Calculated properties

Y<sub>2</sub>La<sub>2</sub>TeSe<sub>3</sub>At<sub>4</sub> (space group Cm) | optB86b-vdW (remark: doubtful: it includes the strain energy of another functional's geometry) | formation enthalpy -1.63 eV atom⁻¹
InYOSe<sub>2</sub> (space group P4/nmm) | DFT-LDA | formation enthalpy -1.92 eV atom⁻¹
PdK<sub>2</sub>H<sub>6</sub> (space group Fm-3m) | RPA@r²SCAN | formation enthalpy -0.22 eV atom⁻¹
ZnLi<sub>2</sub>GeS<sub>4</sub> (space group I-42m) | r2SCAN meta-GGA | formation enthalpy -1.04 eV atom⁻¹
Zn<sub>2</sub>Cu<sub>4</sub>Ca (space group I4/mmm) | DFT (PBEsol) | formation enthalpy -0.12 eV atom⁻¹
PdIrSc<sub>2</sub> (space group P4/mmm) | MACE-MPA-0 (machine-learned potential) | formation enthalpy -0.98 eV atom⁻¹
TiW<sub>4</sub>Ta (space group Cmm2) | MACE-MPA-0 (machine-learned potential) | formation enthalpy -0.02 eV atom⁻¹
Zn<sub>2</sub>Cu<sub>2</sub>CaBa (space group P-3m1) | MS-B86bl | formation enthalpy -0.11 eV atom⁻¹
Pb2ZnS3 (space group Cmcm) | DFT (PBEsol) | formation enthalpy -0.50 eV atom⁻¹
Zr<sub>2</sub>Hf<sub>2</sub>P (space group P-3m1) | SevenNet-l3i5 (machine-learned potential) | formation enthalpy -0.41 eV atom⁻¹
InGa5Sb6 (space group R3) | PBEsol+D3 | formation enthalpy -0.11 eV atom⁻¹
Al<sub>2</sub>ZnMg<sub>3</sub>Ba<sub>4</sub> (space group Cm) | PET-OMat-S (machine-learned potential) | formation enthalpy -0.10 eV atom⁻¹
Gd<sub>3</sub>MgO (space group R-3m) | DFT (PBEsol) | formation enthalpy -1.24 eV atom⁻¹
GaLaSe<sub>2</sub> (space group Pmc2<sub>1</sub>) | DFT (PBEsol) | formation enthalpy -1.41 eV atom⁻¹
Al<sub>4</sub>S<sub>2</sub>Te<sub>3</sub>Se (space group P1) | r2SCAN meta-GGA | formation enthalpy -0.83 eV atom⁻¹
Cs2RbK3TeS2Se3 (space group P1) | HSE06 hybrid DFT | formation enthalpy -1.02 eV atom⁻¹
ordered Sn<sub>1.25</sub>Si<sub>0.75</sub>Pb (space group P3m1) | DFT-LDA | formation enthalpy 0.29 eV atom⁻¹
Ga<sub>2</sub>LaSb (space group P4/mmm) | r2SCAN meta-GGA | formation enthalpy -0.60 eV atom⁻¹
SnMgTeO<sub>6</sub> (space group P312) | r2SCAN meta-GGA | formation enthalpy -1.75 eV atom⁻¹
Si<sub>4</sub>C<sub>3</sub>Ge (space group I-42m) | r2SCAN meta-GGA | formation enthalpy 0.07 eV atom⁻¹
Y<sub>3</sub>SbTe<sub>2</sub> (space group P-3m1) | SCAN | formation enthalpy -1.44 eV atom⁻¹
BaTiIrIn (space group F-43m) | PET-OMat-S (machine-learned potential) | formation enthalpy 0.27 eV atom⁻¹
CdSiS3 (space group R-3) | optPBE-vdW | formation enthalpy -0.58 eV atom⁻¹
NbRhPtAg (space group I-4m2) | r2SCAN meta-GGA | formation enthalpy -0.38 eV atom⁻¹